Calculated properties

ZrGe<sub>2</sub> (P6<sub>2</sub>22) by DFT-r2SCAN => density 7.23 g/cm³, energy above competing phases 118 meV/atom, cohesive energy 4.99 eV/atom, states at Fermi level 0.37 per eV per atom
PrNiGe<sub>3</sub> (I4mm), (112) face, spin-unpolarized by DFT (LDA) => surface energy 1.04 J/m2
AgAlGeS<sub>4</sub> (I-4), (100) face, slab: large by the study of adsorption in HSE06 (starting from r2SCAN's structures) => adsorption energy of CO by HSE06 -0.56 eV
Zr<sub>3</sub>ON (R-3), (11-23) face by DFT-r2SCAN => work function 3.65 eV